Compound  Symmetry  Theory  Result
Pu₃PbK₃S₈  R-3m  HSE06  calculated VBM–CBM gap 0.57 eV
ZnNbTa₂  P4/mmm  r2SCAN  ΔEf -0.01 eV atom⁻¹
Mg4IrCu2  R-3m  r2SCAN  EFG Vzz (Cu) -0.45 ×10²¹ V/m²; Cu quadrupolar asymmetry parameter ηQ 0.00; absolute value of eQV_zz/h at the copper nucleus 2.38 MHz; highest zero-field quadrupole resonance frequency of the Cu nuclei 1.19 MHz
Mg₂₃Sr₆  Fm-3m  r2SCAN  average Bader charge of Sr 1.19 e; average Bader charge of Mg -0.25 e